Calculated properties

We ran DFT (PBEsol) on zinc-blende copper(I) bromide (-0.8% uniaxial strain along [110]) and found that its lowest zone-centre optic mode frequency (negative when imaginary) is 144.4 cm-1.

When a two-dimensional structure of TlI (thallium iodide) (+3% biaxial strain in its plane) is calculated with DFT (LDA), the lowest zone-centre optic mode frequency (negative when imaginary) is 19.35 cm-1.

When AlGaInP$_3$ [P3m1] is calculated with DFT (PBEsol), the lowest zone-centre optic mode frequency (negative when imaginary) is 57.06 cm-1.

When LiMgP [P$\bar{6}$2m] is calculated with PET-OMat-S (machine-learned potential), the lowest zone-centre optic mode frequency (negative when imaginary) is 114.5 cm-1.

When FeSi-type RuSi [P213] (+1.5% biaxial strain in the (001) plane, other dimensions held) is calculated with DFT (r2SCAN), the lowest zone-centre optic mode frequency (negative when imaginary) is 162.7 cm-1.

We ran DFT (r2SCAN) on GeW [P$\bar{6}$m2] and found that its lowest zone-centre optic mode frequency (negative when imaginary) is 223.1 cm-1.

When Ni$_2$PdPt [P2/m] is calculated with EAM (force field), the lowest zone-centre optic mode frequency (negative when imaginary) is 72.72 cm-1.

We ran DFT (PBE) on Li$_2$NPPb [P4/mmm] and found that its lowest zone-centre optic mode frequency (negative when imaginary) is -58.03 cm-1.

We ran MACE-MPA-0 (machine-learned potential) on YNbO4 [Cmmm] (at 1.5 GPa) and found that its lowest zone-centre optic mode frequency (negative when imaginary) is -201.3 cm-1.

We ran DFT (PBEsol) on Cs$_2$TiF$_6$ (cesium hexafluorotitanate) [P$\bar{3}$m1] and found that its lowest zone-centre optic mode frequency (negative when imaginary) is 51.15 cm-1, its ε$_∞$ (isotropic average) is 2.483, its orientationally averaged refractive index in the long-wavelength limit is 1.576 and its birefringence Δn (n$_e$ − n$_o$) is -0.033.

We ran MACE-MPA-0 (machine-learned potential) on NbO$_4$Zr [P$\bar{4}$m2] and found that its lowest zone-centre optic mode frequency (negative when imaginary) is 39.54 cm-1.

When AlInO$_3$ [P6$_3$/mmc] (+2% biaxial strain in the (10-10) plane) is calculated with PET-OMAD-S (machine-learned potential), the lowest zone-centre optic mode frequency (negative when imaginary) is 87.16 cm-1.

We ran Tersoff (force field) on GeSi$_7$ [Cm] (at 1.5 GPa) and found that its lowest zone-centre optic mode frequency (negative when imaginary) is 142.6 cm-1.

When AlGaN$_2$ [P3m1] (-2.25% uniaxial strain along [0001], other dimensions held) is calculated with PET-OMat-S (machine-learned potential), the lowest zone-centre optic mode frequency (negative when imaginary) is 183.4 cm-1.

When AlN [F-43m] (-0.75% uniaxial strain along [111]) is calculated with DFT (PBE), the lowest zone-centre optic mode frequency (negative when imaginary) is 645.9 cm-1, the ε$_∞$ (isotropic average) is 4.574, the orientationally averaged refractive index in the long-wavelength limit is 2.139 and the birefringence Δn (n$_e$ − n$_o$) is -0.005. In experiments on unstrained AlN (wurtzite, P63mc), the refractive index is 2.25 (at 400 nm). In experiments on unstrained AlN (zinc blende, F-43m), the electronic permittivity is 4.2.

We ran PET-MAD-S 1.6 (machine-learned potential) on HfN$_2$Ti [C2] and found that its lowest zone-centre optic mode frequency (negative when imaginary) is 117.4 cm-1.

When wurtzite CdS [P63mc] is calculated with CHGNet 0.3.0+D3(BJ) (machine-learned potential), the lowest zone-centre optic mode frequency (negative when imaginary) is 63.33 cm-1.

We ran rVV10 on 3R-WS2 [R3m] and found that its lowest zone-centre optic mode frequency (negative when imaginary) is 280.4 cm-1.

When Co$_2$Mn [P$\bar{3}$m1] (at 2.5 GPa) is calculated with PW91, the lowest zone-centre optic mode frequency (negative when imaginary) is 137.6 cm-1.

We ran rev-vdW-DF2 on cubic perovskite strontium hafnate and found that its lowest zone-centre optic mode frequency (negative when imaginary) is 58.71 cm-1.

When GeSi11 [Pmm2] (+1% uniaxial strain along [010]) is calculated with Tersoff (force field), the lowest zone-centre optic mode frequency (negative when imaginary) is 97.91 cm-1.

When AlGaNP [P3m1] (+1.2% uniaxial strain along [11-20]) is calculated with DFT (LDA), the lowest zone-centre optic mode frequency (negative when imaginary) is 111.0 cm-1.

We ran DFT (r2SCAN) on Ba3P [P63/mcm] and found that its lowest zone-centre optic mode frequency (negative when imaginary) is 42.88 cm-1.

When AsBa$_2$S$_6$Sb [Fm$\bar{3}$m] is calculated with PET-OMat-S (machine-learned potential), the lowest zone-centre optic mode frequency (negative when imaginary) is -148.5 cm-1.